O-vacancy defect near the SiO2/Si(001) interface, structure 2, 1.4 Å into the Si from interface 1, total charge 0, reaction: Si-Si + H2S → Si-SH + H-Si | RPBE (remark: one path at one site in one model; may include a change elsewhere in the stack; not checked against measurements) | forward reaction barrier 1.04 eV | activation energy for the reverse reaction, Ea,r 1.55 eV | ΔE_rxn -0.51 eV
non-crystalline In–Ga–Zn oxide with [In]:[Ga]:[Zn] = 5:1:3, metal with a share of the trapped electrons at an O vacancy (charge 0) | LAK ΔSCF on r2SCAN geometries (remark: not checked against measurements; a learned potential made the glass; some sites may ionize in a larger cell; some sites aren't minima in HSE06) | avg. ΔBE(In 3d) (22 In sites, vs. mean In BE of the defect-free film) -0.27 eV | lowest In 3d chemical shift from the mean indium binding energy in the defect-free film (22 sites where the atom is indium) -0.74 eV | In 3d core-level binding energy shift relative to the In average in the defect-free film (maximum over 22 sites where the atom is In) 0.16 eV | In 3d binding energy shift scatter (1σ, 22 sites where the selected atom is In) 0.25 eV | ΔEB(In 3d) relative to the In average in the defect-free film (mean of the 9 sites coordinated to 4 O) -0.26 eV
Si(100)-(2×1) surface with all dimers doubly occupied by H (one per dimer atom), recoil ejection of SiH from the surface, SiH fragment given one common velocity, bound to the surface by 3 Si-Si bonds with its Si 1.39 Å lower than the top atom of the slab, 50° off the outward normal along a random unobstructed azimuth, 1.18 nm² lateral cell, 0 K | DFT-r2SCAN (remark: this method missed its lab check on differences between elements' cohesive energies) | energy required to fully detach neutral SiH without re-optimisation of either fragment 7.10 eV
an extra Br atom in amorphous W2N, mean over cells, at the most stable site | DFT-r2SCAN (remark: a most stable site has a host atom moved to another place, and a lower one may have been missed; a learned potential made the glass) | nearest-neighbour distance of Br 2.54 Å | CN(Br) 6.3
hydrolysis of GeH2(OH)–SiH3 (a cluster mimicking SiGe) at the Ge–Si bond promoted by H3PO4(aq), direct mechanism with no adduct intermediate, 3 additional explicit waters, etchant concentration 1 mol/L | ωB97M-V/SMD//B3LYP-D4 (remark: this method missed its lab check; the change with temperature is unreliable; ωB97M-V's barriers for Ge and SiGe are far above those from measured etch rates) | Gibbs free energy of activation ΔG‡ at 80 °C for the greatest climb from the reactants or any previously reached minimum 182.5 kJ mol⁻¹ | decadic logarithm of the Eyring–Polanyi rate per bond in s⁻¹ at 80 °C with etchant at 1 mol dm⁻³ -14.1 | Gibbs free energy of activation ΔG‡ at 160 °C for the greatest climb from the reactants or any previously reached minimum 198.1 kJ mol⁻¹ | decadic logarithm of the Eyring–Polanyi rate per bond in s⁻¹ at 160 °C with etchant at 1 mol dm⁻³ -10.9
an O vacancy in a stack of monoclinic HfO2(010) between Mo(110) electrodes, 9.1 Å from the electrode's outer plane at interface 2, in the monoclinic HfO2, at a site bonded to 4 Hf, 9.4×10¹³ per cm² | LAK (remark: one site in one model; not checked against measurements) | formation energy with EF at the electrode Fermi level, relative to O2 molecules 6.69 eV | O scavenging energy with the electrode interior taking up this site's O interstitially (negative = energy gain) 6.08 eV | relocation energy of oxygen from this site to the nearest interface (negative if favorable) 1.76 eV
Hf at the Σ13 (320) symmetric tilt grain boundary about [001] in fcc Cu, solute coverage of one atom per 0.69 nm² | RPBE (remark: only its sign in r2SCAN was checked against measurements) | Rice-Wang change in work of separation per solute atom, solute at its most stable site on either fracture surface (negative if embrittling) 0.67 eV
Ge (Fd-3m), Bi substituting for Ge at the 90° Shockley partial, Burgers vector 1/6⟨112⟩, line along ⟨110⟩, glide plane (111), core structure: glide set, with the double-period reconstruction, one defect per 16.1 Å of line | HSE06 on r2SCAN geometries (remark: the same calculation in r2SCAN missed its lab check in Si; an electronic state is unsure) | dislocation binding energy of the defect with charge +1, positive if attractive 0.36 eV
non-crystalline In–Ga–Zn oxide with [In]:[Ga]:[Zn] = 1:4:1, Ga atom (with a share of the trapped electrons; neighbours O at 1.85, 1.86 and 1.89 Å; nearest metal In at 2.53 Å; 3.61 Å from the defect) at interstitial H (charge -1; as a hydroxyl; nearest metals Ga at 2.5 Å, Ga at 2.7 Å, In at 2.7 Å, In at 2.7 Å and Zn at 2.8 Å) | DFT-r2SCAN (remark: not checked against measurements; a learned potential made the glass; metals trap two of the electrons, and in HSE06 such forms are almost never as stable as charge +1; includes a lasting rearrangement of the glass; without the cell's charged background, about 0.2 eV higher per unit of positive charge; with the core hole its sign may differ) | initial-state Ga 1s core-level binding energy shift relative to the Ga average in the defect-free film 0.14 eV | initial-state Ga 1s core-level binding energy shift relative to the same atom in the defect-free structure 0.01 eV
aqueous reaction of water with the SiO2 model cluster Si(OH)2F-OSi(OH)3 that breaks the Si–O bond, no further explicit solvent waters, etchant at 1 M, associative pathway | ωB97M-V/SMD//B3LYP-D4 (remark: this method missed its lab check) | electronic energy change on forming the reactant complex from the isolated reactants -33.8 kJ mol⁻¹ | electronic energy of the first transition state (Si-O bond formation) relative to the separated reactants -2.7 kJ mol⁻¹ | electronic energy of the intermediate adduct with respect to the isolated reactants -5.6 kJ mol⁻¹ | relative electronic energy of transition state 2 (Si-O scission and H transfer, separated reactants as zero) 88.4 kJ mol⁻¹ | electronic energy of the post-reaction complex with respect to the separated reactants -13.9 kJ mol⁻¹
HF attack on a ZrF3-OZr(OH)3 cluster representing ZrO2 with Zr–O bond rupture in aqueous medium, 3 extra explicit H2O, [etchant] = 1 M, incoming ligand coordinates to the metal first | PBE0-D3(BJ)/SMD//B3LYP-D4 (remark: this method missed its lab check; includes the metal's uptake of water; the metal may hold too few waters; forms with a further bridge, which can be much lower, were left out) | free energy of TS1 (Zr–F formation with H transfer) relative to the isolated reactants at 25 °C -51.4 kJ mol⁻¹ | Gibbs free energy of the first intermediate (bond intact, new non-water ligand on the metal) relative to the separated reactants at 25 °C -110.5 kJ mol⁻¹ | Gibbs free energy change from the isolated reactants to the second transition state (involving 2 H transfers) at 25 °C -59.9 kJ mol⁻¹ | Gibbs free energy change at 25 °C from the separated reactants to the second intermediate, with the bond intact and a new non-water ligand on the metal center -115.7 kJ mol⁻¹ | free energy at 25 °C of the third activated complex (cleavage of the Zr-O bond) with the separated reactants taken as zero -65.7 kJ mol⁻¹
homogeneous gas-phase protolytic reaction between Sn(CH3O)(CH3)3 and CH3OH producing Sn(CH3O)2(CH3)2 and CH4 | r2SCAN-D4//ωB97X-D3(BJ) (remark: the same calculation in ωB97M-V missed its lab check on activation energies) | enthalpy of the singlet transition state relative to the separated reactants at 298 K 88.9 kJ mol⁻¹
non-crystalline In–Ga–Zn oxide with [In]:[Ga]:[Zn] = 3:1:1, Ga atom (bonded to 4 O at 1.82 to 1.89 Å) (the lower in coupling of 2 such), quenched sample no. 8, free of defects | LAK on r2SCAN geometries (remark: such values missed their lab check; a learned potential made the glass) | nuclear quadrupole coupling constant C_Q of ⁷¹Ga -18.3 MHz
MgZnO2 (Pmc21), C on O's site, an ordered alloy, on the 2a site with 2 Mg + 2 Zn neighbours at a mean 1.98 Å | DFT-r2SCAN (remark: the spin is unsure) | number of unpaired electrons (q = +6) 0.0 | number of unpaired electrons (q = +4) 0.0 | number of unpaired electrons (q = +3) 1 | number of unpaired electrons (q = +2) 0.0 | number of unpaired electrons (q = 0) 2 | number of unpaired electrons (q = -1) 1
free-standing (112) slab of tetragonal (P42/nmc) HfO2 with 8 cation layers, orientation given for a 3.6 × 3.6 × 5.2 Å bulk cell, excess oxygen bound as peroxide, 1 O per 36 Å² cell on each surface | PBEsol on r2SCAN+rVV10 geometries (remark: not checked against measurements; the bare film is only metastable) | peroxide formation energy per added O, referenced to the clean slab and O2 (negative = exothermic) -0.694 eV
one K atom on free-standing monolayer 1H-MoTe2 with one Mo vacancy | HSE06+rVV10 on r2SCAN+rVV10 geometries (remark: not checked against measurements; assumes that the spin changes freely) | energy barrier for passing through the monolayer from the landing site 2.70 eV